Simulation summary

FeZr6Cl14 in Cmce; r²SCAN+rVV10; energy above hull: 0.0 meV/atom; cohesive energy: 4.83 eV/atom; density: 3.40 g/cm³
Na2RuTeO6 in R3; r²SCAN; volume: 12.6 Å³/atom
AcInSe3 in C2/m; r²SCAN+rVV10; formation energy: -1.49 eV/atom
SrMg3Pd in Pm-3m; r²SCAN; nearest neighbours (Mg–Pd): 2.55 Å; nearest neighbours (Sr–Mg): 3.61 Å
Mn5SnO12 in C2/m; r²SCAN+U+rVV10; formation energy: -1.74 eV/atom
Ni6CuZn in P-6m2; r²SCAN; permittivity at 633 nm (ε1): -12; permittivity at 633 nm (ε2): 19
La2Au7Al3 in P2/m; r²SCAN; plasma frequency: 4.63 eV; rms Fermi velocity: 6.20 ×10⁵ m/s; resistivity times mean free path: 15.1 ×10⁻¹⁶ Ω m²; lowest plasma frequency: 4.23 eV; highest plasma frequency: 5.09 eV; resistivity times mean free path along best axis: 13.4 ×10⁻¹⁶ Ω m²
Rb3Ho3US8 in R-3m; r²SCAN+rVV10; electron mass (in the ab plane): 3.2 m_e
Ra3SeO6 in R-3; HSE; computed band gap: 4.31 eV
C26H26O8 in P-1; HSE; computed least direct gap: 3.90 eV; computed band gap with spin-orbit coupling: 3.90 eV
C5H12ClGaO in P21/c; HSE; computed band gap: 6.32 eV
TiCuAuZn in F-43m; r²SCAN; elastic constant (C11): 159 GPa; elastic constant (C12): 146 GPa; elastic constant (C44): 83.0 GPa
YbCrF5 in C2/c; r²SCAN+U; field gradient Vzz (Cr): -2.83 ×10²¹ V/m²; field gradient's asymmetry (Cr): 0.41; quadrupole coupling size (Cr): 10.3 MHz; highest NQR line (Cr): 5.27 MHz
Hf2RhGe2 in C2/m; r²SCAN; states at Fermi level with spin-orbit coupling: 0.36 per eV per atom
K2MnSe2 in Ibam; r²SCAN+rVV10; gap slope with pressure: 141 meV/GPa; computed gap slope with log volume: -3.66 eV; computed least direct gap slope with log volume: -3.34 eV; log moment slope with log volume: 0.13; hydrostatic bulk modulus: 26.0 GPa
Ca2PdPt3Sn4 in P-4m2; r²SCAN; electrons per atom (filled shells, Sn 5p): 2.9; band centre from the Fermi level (filled shells, Sn 5p): -3.37 eV
MgCr3VS8 in R3m; r²SCAN; nearest neighbours (V–S): 2.23 Å; nearest neighbours (Mg–S): 2.37 Å; nearest neighbours (Cr–S): 2.38 Å
C4H8CdF4MoN2O4 in P3221; r²SCAN+rVV10; energy above hull: 148 meV/atom; cohesive energy: 4.49 eV/atom; density: 2.88 g/cm³
Cd(XeF2)(BF4)2 in P21/c; r²SCAN+rVV10 shifted to the HSE06 gap; refractive index at 589 nm (at 46° from c): 1.44; refractive index at 589 nm (at 26° from a): 1.54; refractive index at 589 nm (along b): 1.58
Ca2PCl in C2/c; HSE; computed band gap: 2.19 eV
Ti2Mn2Ir2GaSi in P-4m2; r²SCAN; density: 10.8 g/cm³
Nb6GaSn in Amm2; r²SCAN; width of hyperbolic range: 0.00 eV; mean interband ε2 from 800 to 2500 nm: 52
layered LiCoO2 in R-3m; r²SCAN+U; mean Bader charge (Li): 0.90 e; mean Bader charge (Co): 1.48 e; mean Bader charge (O): -1.19 e
La2Ag4ZnGa3 in P-4m2; r²SCAN; interband ε2 (3 eV): 7.7; interband ε2 (5 eV): 6.5